4H-silicon carbide (P6$_3$mc, hexagonal), (O$_{\mathrm{C}}$ + B$_{\mathrm{Si}}$) complex, 4H polytype, charge +1, Cs symmetry by HSE06 at r²SCAN's lattice => average distance between the defect B atom and 3 neighboring C atoms 1.634 angstrom, average distance between the defect O atom and 3 neighboring Si atoms 1.847 angstrom
splitting of surface-bound Ru(CH$_3$CH(CH$_2$)CH$_3$)Cl(CO)$_3$ into RuCl(CO)$_3$ and CH$_3$CH(CH$_2$)CH$_3$ adsorbates on the aluminum/ruthenium-terminated (110) face of RuAl by harmonic transition-state theory on rev-vdW-DF2 (remark: this method missed its lab check on barriers; a ligand is bound by another atom than usual; only an estimate, as no saddle converged) => log₁₀ of the forward rate constant k$_f$ (s⁻¹) at 200 °C -5.5, log₁₀ of the forward rate constant k$_f$ (s⁻¹) at 300 °C -2.2, log₁₀ of the forward rate constant k$_f$ (s⁻¹) at 400 °C 0.0
Ge(100)-(2×1) with mixed SH/H termination, one SH and one H on every dimer, all SH on a common side of the row, etch step (*Ge)2(*GeH)Ge(SH) + HF(g) + H2O(g) → (*Ge)2(*GeH)GeF + H2O(g) + H2S(g) (HF replacing SH, with H2O as the proton's relay), at a site where one Ge atom starts bonded to S at 2.26, Ge at 2.45, Ge at 2.46, Ge at 2.50 Å, 1.28 nm² cell by ωB97M-V//r²SCAN+rVV10 with a CCSD(T) cluster correction (remark: not checked against measurements) => combined adsorption energy of the two reactant molecules before reaction (negative = exothermic) -1.01 eV, overall reaction energy, separated reactants to separated products 0.29 eV, reaction energy from the separated reactants to the adsorbed products, before desorption 0.11 eV, E$_{des}$ of both gaseous products 0.18 eV
amorphous In-Ga-Zn oxide (In:Ga:Zn = 2:3:1), O atom (of a hydroxyl; neighbours In at 2.23 Å (which has 6 O), In at 2.26 Å (5 O), In at 2.40 Å (6 O); H at 0.984 Å; 0.98 Å from the defect) at interstitial H (charge +1; as a hydroxyl; nearest metals Ga at 2.5 Å, In at 2.6 Å, In at 2.6 Å, In at 2.8 Å and Zn at 3.2 Å), 1 eV broadening, energy scale calibrated to ZnO's measured peak by r²SCAN with a full core hole (remark: not checked against measurements; a learned potential made the glass; includes a lasting rearrangement of the glass) => oxygen K-edge photoabsorption cross section at peak 1 of 3 0.98 Mb, O K-edge XANES peak height (absolute cross section, 2nd of 3 peaks) 1.25 Mb, peak absorption cross section σ$_{peak}$ at the oxygen K edge (3rd peak out of 3) 1.38 Mb